DFT results

- trigonal Pd3V2S8 in P-3m1, no. 164, nanosheet, 3L: sX-LDA ionization energy 7.4 eV
- WReS4 in P-1, sheet, 1 layer: r²SCAN ionization energy 5.9 eV
- triclinic AgBSe2 in P-1, no. 2, nanosheet, 1-layer slab: r2SCAN+D3(BJ) ionization energy 5.8 eV
- rhombohedral CsAuF6 (cesium hexafluoroaurate(V)) in R-3m, no. 166, (11-20) face, 8.1 Å thick: HSE06 ionization energy 10.5 eV
- rhombohedral ordered In0.6Ga0.4As0.8Sb0.2 in R3m, no. 160, (11-20) face, 8.5 Å thick: PBEsol ionization energy 4.9 eV
- monoclinic RbSbO2 in C2/c, no. 15, (001) face, 4.7 Å thick: HSE06 ionization energy 5.0 eV
- orthorhombic YLuS3 in Cmcm, no. 63, (110) face, 14.3 Å thick: HSE06 ionization energy 5.9 eV
- orthorhombic LuCoH3 in Cmcm, no. 63, (100) face, 3.5 Å thick: HSE06 ionization energy 2.8 eV
- orthorhombic Ag2CrGaF8 in Cmmm, no. 65, (010) face, 7.6 Å thick: HISS ionization energy 9.0 eV
- Pb3CdSnS5 in R3m, (11-20) surface, 8.2 Å film: vdW-DF2 ionization energy 5.0 eV
- LaCrF6 in Fm-3m, (001) surface, 12.6 Å film: HSE06 ionization energy 8.2 eV
- orthorhombic ordered InSe0.5S0.5 in Pmn21, no. 31, (110) face, 11.4 Å thick: HSE06 ionization energy 6.0 eV
- Cs2AgVS4 in Fddd, (010) surface, 13.9 Å film: PBEsol ionization energy 4.5 eV
- rhombohedral KScS2 in R-3m, no. 166, (11-20) face, 7.6 Å thick: PBEsol ionization energy 4.7 eV
- rhombohedral ordered Sc0.4In0.6N in R3m, no. 160, (11-20) face, 5.2 Å thick: HISS ionization energy 5.3 eV
- rhombohedral Ag2PbMnCl6 in R-3, no. 148, (10-10) face, 7.7 Å thick: r²SCAN ionization energy 6.6 eV
- Hg3S2Se in Cc, (010) surface, 12.7 Å film: HSE06 ionization energy 5.9 eV
- MnPbTeO6 in P312, (11-20) surface, 5.1 Å film: HLE16 (remark: not the ground state) ionization energy 8.3 eV
- rhombohedral KAsF6 (potassium hexafluoroarsenate(V)) in R-3m, no. 166, (11-20) face, 15.0 Å thick: r²SCAN ionization energy 10.0 eV
- HfSn2S6, nanosheet: LDA ionization energy 7.0 eV
- Ga4Te2SeS, sheet: PBEsol+D3 ionization energy 5.5 eV
- monoclinic AuGaS2 in Cc, no. 9, (010) face, 12.6 Å thick: EV93 ionization energy 5.4 eV
- rhombohedral NaLuSe2 in R-3m, no. 166, (10-10) face, 10.4 Å thick: r²SCAN ionization energy 4.3 eV
- orthorhombic NaAgN2O4 in Fdd2, no. 43, (100) face, 3.8 Å thick: PBEsol ionization energy 5.8 eV
- FeSeS in P213, (001) surface, 5.5 Å film: HSE06 ionization energy 6.0 eV
- monoclinic Ba4SbBr5 in C2/m, no. 12, (010) face, 7.4 Å thick: r²SCAN ionization energy 3.1 eV
- tetragonal PuOBr (plutonium(III) oxybromide) in P4/nmm, no. 129, (100) face, 4.0 Å thick: HSEsol ionization energy 5.6 eV
- orthorhombic perovskite bismuth indate in Pna21, no. 33, (100) face, 8.9 Å thick: PBEsol+D3 ionization energy 6.0 eV
- α-dimagnesium tricarbide, (100) face, 15.8 Å thick: LDA ionization energy 4.8 eV
- tetragonal ScCuOS in P4/nmm, no. 129, (100) face, 3.6 Å thick: r2SCAN+D3(BJ)-ATM ionization energy 4.6 eV
- rhombohedral SrS2O6 (strontium dithionate) in R3, no. 146, nanosheet, 1-layer slab: PBEsol ionization energy 8.2 eV
- monoclinic In3GaNAs3 in Cm, no. 8, (010) face, 6.0 Å thick: HSE12s ionization energy 5.4 eV